We ran LDA on Tl3NSe2S [Cm] (remark: doubtful: it relaxed to a cell whose proportions differ from the given one's by over 8%) and found that its ΔH_mix relative to Tl3NSe3 (R3m) and Tl3NS3 (R3m) is -6.511 meV/atom.